DFT results

HSE06 hybrid DFT gives Mo substituting for Ag in AgAlS2 (P3m1) (1 in 9) a lattice constant a of 3.515 Å, a lattice constant c of 6.889 Å, a mean distance from the doped site to its 4 nearest neighbours of 2.630 Å and a change in volume per atom of 0.225 %. r2SCAN meta-GGA predicts that a Zr-for-Nb substitution (site 3 of 6) in triclinic Nb3S5 (P1, #1) (1 in 12) has a lattice constant a of 5.863 Å, a lattice constant b of 7.151 Å, a lattice constant c of 7.960 Å, a mean distance from the doped site to its 6 nearest neighbours of 2.564 Å and a change in volume per atom of 1.230 %. r2SCAN meta-GGA gives O substituting for N (site 1 of 2) in Mg3WN3 (Cmcm) (8.33% O) a lattice constant a of 8.389 Å, a lattice constant b of 8.655 Å, a lattice constant c of 4.398 Å, a mean distance from the doped site to its 6 nearest neighbours of 2.172 Å and a change in volume per atom of -0.606 %. DFT (PBEsol) gives a Sr-for-Sc substitution in tetragonal ordered Sc0.2Al0.8N (I-4m2, #119) (1 in 5) a lattice constant a of 3.169 Å, a lattice constant c of 22.64 Å, a mean distance from the doped site to its 4 nearest neighbours of 2.326 Å and a change in volume per atom of 1.693 %. r2SCAN meta-GGA predicts that an Al-for-Bi substitution (site 1 of 2) in rhombohedral BaBiO3 (R-3, #148) (1 in 8) has a lattice constant a of 6.078 Å, a lattice constant c of 14.82 Å, a mean distance from the doped site to its 6 nearest neighbours of 2.003 Å and a change in volume per atom of -4.646 %. r2SCAN meta-GGA predicts that Au substituting for Ga in chalcopyrite CuGaS2 (I-42d) (1 in 8) has a lattice constant a of 5.313 Å, a lattice constant c of 10.63 Å, a mean distance from the doped site to its 4 nearest neighbours of 2.432 Å and a change in volume per atom of 0.920 %. r2SCAN meta-GGA predicts that a Sr-for-Ac substitution in orthorhombic AcO3Sc (Imma, #74) (1 in 8) has a lattice constant a of 5.775 Å, a lattice constant b of 8.188 Å, a lattice constant c of 5.849 Å, a mean distance from the doped site to its 5 nearest neighbours of 2.617 Å and a change in volume per atom of -0.291 %. r2SCAN meta-GGA gives rhombohedral CN3S3Sc8 (R-3m, #166) a lattice constant a of 6.709 Å and a lattice constant c of 17.37 Å. r2SCAN meta-GGA predicts that a Re-for-Mo substitution in tetragonal MoTa7 (P4/mmm, #123) (1 in 4) has a lattice constant a of 4.631 Å, a lattice constant c of 6.579 Å, a mean distance from the doped site to its 8 nearest neighbours of 2.804 Å and a change in volume per atom of -0.293 %. r2SCAN meta-GGA gives tetragonal Ga2LaPdRh (P4/nmm, #129) a lattice constant a of 4.367 Å, a lattice constant c of 10.05 Å, a density of 8.450 g/cm³, a mean distance to the nearest neighbour of 2.659 Å and a shortest distance between two atoms of 2.489 Å. r2SCAN meta-GGA gives Y4AsSe3 (Pm-3m) a lattice constant a of 5.772 Å. DFT (PBEsol) gives trigonal Sn3Sr2Zn6 (P31m, #157) a lattice constant a of 7.995 Å and a lattice constant c of 4.423 Å.